## amorphous Ga-Zn oxide (Ga:Zn = 1:1), Zn atom (bonded to 4 O; 3.58 Å from the defect) at an O vacancy (charge 0; the missing O was bonded to 3 Ga; nearest metals Ga at 1.5 Å, Ga at 1.9 Å, Ga at 2.1 Å, Zn at 3.2 Å and Zn at 3.6 Å)
r2SCAN results
remark: such values missed their lab check; a learned potential made the glass; includes a lasting rearrangement of the glass
⁶⁷Zn quadrupole coupling constant (C_Q): 22.4 MHz
asymmetry parameter η of the electric field gradient tensor: 0.38

## solid Ti(C3H9SSi)2(C5H5)2 (C3H9SSi has SMILES C[Si](C)(C)[S-]), molecular crystal, space group P21/c, Z = 8 in the primitive cell
rev-vdW-DF2 results
⟨Ti–S⟩: 2.425 Å
⟨Ti–C⟩: 2.401 Å
min. intermol. S-H dist.: 2.63 Å
min. intermol. C-H dist.: 2.55 Å
closest intermolecular H···H contact: 2.15 Å

## the aqueous oxidation of the Si-H bond of SiH2(SiH3)-H (a cluster model of silicon) by H2O2 with HF, 3 further explicit waters, etchant at 1 mol/L, its parts already together, multistep oxidation
DLPNO-CCSD(T)/CBS//B3LYP-D4 plus ωB97M-V/SMD solvation results
remark: this method missed its lab check
Gibbs energy change ΔG for forming the prereaction complex from the separated reactants at 25 °C: 30.2 kJ mol⁻¹
first transition-state Gibbs energy referenced to infinitely separated reactants (silicon–fluorine bond formation and 2 hydrogen transfers, 25 °C): 104.9 kJ mol⁻¹
Gibbs free energy change for forming the intermediate adduct from the separated reactants at 25 °C: 97.6 kJ mol⁻¹
Gibbs free energy of TS2 (H–O formation, Si–H and O–O cleavage, H transfer) relative to the separated reactants at 25 °C: 148.1 kJ mol⁻¹
ΔG(separated reactants → product complex) at 25 °C: -402.2 kJ mol⁻¹

## Mo [Im-3m], randomly placed S atoms on Mo sites, 12.0 per 100 lattice sites, atoms at rest, averaged over directions
LDA + Kubo-Greenwood on PBEsol geometries results
residual (zero-temperature) resistivity: 81.9 μΩ-cm
residual resistivity per unit defect concentration: 6.8 μΩ cm per % of sites

## Q³ α-cristobalite SiO₂(101) surface (4.9 SiOH nm⁻²), band of the O-H stretch of OH bonded to Si (one mode per cell) at the reacting site before the step O-MoOCl3* + H → O-MoOCl2* + HCl (earlier: MoOCl4 binds at O-H and loses Cl as HCl), simulation cell of 1.6 nm²
PBEsol results
mean length of the bonds involved in the stretch: 0.973 Å

## gas-phase adduct of W(CH₃O)Br₄ with CH₃OH preceding protonolysis to W(CH₃O)₂Br₃ and HBr, in the doublet electronic state
ωB97X-D3(BJ) results
entropy relative to the separated reactants at 298 K and 1 bar: -168.6 J/(mol K)
Σq_Hirshfeld (atoms of reactant 1): -0.22 e
total spin population on the atoms of the first reactant: 1.00

## B transport along the coincidence interface of Rh(111) with Ti(0001), 16:13 surface cells in registry, relative rotation 13.9°, titanium strained by 1.6% and 1.6%
RPBE results
remark: the same calculation in r2SCAN missed its lab check; an idealized interface; metastable, as the host can rebuild around the defect
energy difference between substitutional B and the most stable state of B there: 1.32 eV

## Si–Si bond breaking by F⁻ attack on Si(SiH₃)F₂-SiH₃ in water (cluster model for Si), 6 extra explicit H2O, [etchant] = 1 M, associative pathway
PBE0-D3(BJ)/SMD//B3LYP-D4 results
remark: this method missed its lab check
INT3 free energy at 25 °C referenced to infinitely separated reactants (after bond scission, with a new group on the reaction center): 26.3 kJ mol⁻¹
Gibbs free energy of the fourth transition state (2 H transfers) relative to the separated reactants at 25 °C: 25.4 kJ mol⁻¹
ΔG(separated reactants → product complex) at 25 °C: -111.2 kJ mol⁻¹

## Σ7 (21-30)[0001] symmetric tilt grain boundary in hcp Ru, loaded in tension along the interface normal at 0 K, lateral lattice parameters held fixed, 54-site bicrystal, 4.3 Å narrowest in-plane repeat, 12 Å between GBs
r2SCAN results
remark: not checked against measurements
Δσ_ITS relative to the perfect crystal pulled along the same direction in its primitive cell: -33.3 %

## oxidation of the Al–As bond in the AlAs cluster model Al(OH)₂(H₂O)-AsH₂ by H₂O₂ in aqueous solution, with 3 extra water molecules treated explicitly, 1 mol L⁻¹ etchant, oxidation via a multistep mechanism
ωB97M-V/C-PCM//B3LYP-D4 results
remark: this method missed its lab check; includes the metal's uptake of water; the metal may hold too few waters
ΔG(separated reactants → product complex) at 25 °C: -389.0 kJ mol⁻¹

## β-Si3N4 [P63/m], As on Si's site, charge -3, As relaxed off the site, like an interstitial beside a vacancy, no free-carrier scattering, 1e20 defects/cm³
HSE06 (partly with r2SCAN force constants) + T-matrix and Boltzmann transport results
remark: the same calculation in r2SCAN missed its lab check on dopants that give free carriers; the defect's scattering is probably a little low; this method makes the pure crystal's conductivity far too high
average phonon-defect scattering rate at 2 THz due to force-constant changes only: 1.2 ns⁻¹
average phonon-defect scattering rate at 3 THz due to force-constant changes only: 15 ns⁻¹
average phonon-defect scattering rate at 4 THz due to force-constant changes only: 80 ns⁻¹
average phonon-defect scattering rate at 6 THz due to force-constant changes only: 200 ns⁻¹
average phonon-defect scattering rate at 8 THz due to force-constant changes only: 230 ns⁻¹
average phonon-defect scattering rate at 12 THz due to force-constant changes only: 210 ns⁻¹

## P21/c Hf₀.₅Zr₀.₅O₂ with 6.25% of the cations replaced by Sr and 6.25% by W, zero external stress, random alloy modelled by one Hf₁₄Zr₁₄Sr₂W₂O₆₄ SQS
r2SCAN+rVV10 results
effective coordination of W atoms: 6.2
average bond length of W: 1.968 Å
effective coordination of O atoms: 3.2
average bond length of O: 2.122 Å